DFT (r2SCAN) predicts that the (210) surface of FeCo2Ga4 (P4/mmm) has an E_surf of 1.6 J/m2. DFT (r2SCAN) gives Al2Cr3C (#213) a maximum on-site magnetic moment of 2.16 μB, a magnetization of 0.34 T, a spin polarization ratio at the Fermi energy (absolute value) of 5 % and an energy change from FM to the most stable non-FM ordering of -112 meV per magnetic atom. DFT (r2SCAN) gives pyrite-type SiN2 an electronic part of the relative permittivity at the r²SCAN level of 5.19. r²SCAN+rVV10 gives HfO4C (#14) (NM calculation) a V/N of 11 Å³/atom. DFT (r2SCAN) predicts that Cs2Cm2O5 (#55) has a mass per unit volume of 7.59 g cm⁻³, an energy above the lowest-energy combination of other phases of 56 meV atom⁻¹, a cohesive energy of 4.98 eV atom⁻¹ and a N(EF) of 0.10 per eV per atom. DFT (r2SCAN) gives LuRu2Si2 (I4/mmm) a bulk modulus of 171 GPa. r²SCAN+U gives Mn3MgO4 (#215) a maximum on-site magnetic moment of 4.02 μB, a magnetization of 0.00 T and an energy change from FM to the most stable non-FM ordering of -141.8 meV per magnetic atom. DFT (r2SCAN) predicts that PtSr3N2S2 (#8) has a maximum on-site magnetic moment of 0.32 μB, a magnetization of 0.01 T, a spin polarization ratio at the Fermi energy (absolute value) of 5 % and an energy change from FM to the most stable non-FM ordering of 9 meV per magnetic atom. DFT (r2SCAN) predicts that Zr2CuO5 (#19) has a ΔHf of -2.9 eV atom⁻¹. r²SCAN+U gives ZrSc2CoO6 (#146) a V/N of 12 Å³/atom. DFT (r2SCAN) gives ReMoC (#33) a magnetic moment per atom of 0.0 μB per atom. G0W0@r²SCAN, with r²SCAN's spin-orbit correction gives Bi2Mg8Te5 (C2) (light: 520, lifetime: 1, gap: G0W0, bands: semilocal) a calculated bandgap of the PV cell absorber of 2.45 eV.